Simulation summary

Compound	Space group	Case	Functional	Remark	Density of electronic states g(E) within roughly 0.4 eV on either side of the Fermi level [states/eV per atom]
C2TaTi	No. 25	neutral titanium vacancy defect, 32 atoms per supercell	PBE	doubtful	0.479
WSiC2	P3m1	B substituting for C (next to 3 Si and 1 W), 1 in 18	PBEsol	-	0.268
Te	P4/mmm	-	WC	-	0.567
PtSSe3Sn	No. 156	-	PBE	-	0.192
WC-type NNb	-	sulfur on the nitrogen site, 5.56% S doping	PBE	-	0.113
face-centered cubic Ru	-	neutral carbon interstitial, 27 atoms per supercell	PBE	-	0.929
ScSiZn	No. 187	-	rev-vdW-DF2	-	0.422
Ir3O8Ru	No. 12	nitrogen on the oxygen site (site 3 of 3), 12.5% N doping	r2SCAN	-	0.419